Computed values

- NaBaRhH6 in F-43m: r²SCAN density 3.80 g/cm3, decomposition energy (negative if stable) -25 meV/atom, cohesive energy 3.07 eV/atom
- tetragonal Rb2LiAgCl4 in I-42d: r²SCAN density 3.31 g/cm3, decomposition energy (negative if stable) 30 meV/atom, cohesive energy 3.17 eV/atom
- tetragonal KRu2P2 in I4/mmm: r²SCAN density 4.98 g/cm3, cohesive energy 4.78 eV/atom, D(EF) 0.43 per eV per atom
- WSe2 in P3m1: PBE density 7.61 g/cm3, decomposition energy (negative if stable) 145 meV/atom, cohesive energy 4.96 eV/atom, D(EF) 0.04 per eV per atom; vs experimental value: WSe2 (P63/mmc): density 9.32 g/cm³, cohesive energy 5.13 eV per atom (heats of formation)